Calculated properties

ZrSiC$_2$ [P6$_3$mc], (10-10)-plane biaxial strain: -1%
functional: PET-OMat-S (machine-learned potential)
atomic volume: 13.4 Å^3/atom

Mg2OsH6 [Fm-3m], +1% biaxial strain in the (111) plane
functional: SevenNet-0 (machine-learned potential)
atomic volume: 8.4 Å^3/atom

Hf$_2$Si$_3$Ge$_5$ [R3m]
functional: PET-MAD-S 1.6 (machine-learned potential)
atomic volume: 23.9 Å^3/atom

Hf$_5$SiN$_8$ [R-3m]
functional: PBE
atomic volume: 12.6 Å^3/atom

WTeO$_6$ [P4/mmm]
functional: SevenNet-0 (machine-learned potential)
atomic volume: 14.2 Å^3/atom

Sr$_2$ZrTiO$_6$ [P4/mcc], (001)-plane biaxial strain: +3%
functional: optB88-vdW
atomic volume: 13.8 Å^3/atom

Cd$_{10}$SSe$_9$ [Cm]
functional: Stillinger-Weber (force field)
atomic volume: 27.4 Å^3/atom

Hg$_4$Zn$_2$Se$_3$Te$_3$ [Pm]
functional: PBEsol
atomic volume: 29.4 Å^3/atom

K$_2$SnGeO$_4$ [C2]
functional: LDA
atomic volume: 15.8 Å^3/atom

InGa$_2$N$_3$ [I-4m2], +2% [001] uniaxial strain
functional: PBE
atomic volume: 13.4 Å^3/atom

AgAl3 [Pm-3m]
functional: WC
atomic volume: 16.5 Å^3/atom

YScAlN$_3$ [I4mm]
functional: PET-OMAD-S (machine-learned potential)
atomic volume: 11.6 Å^3/atom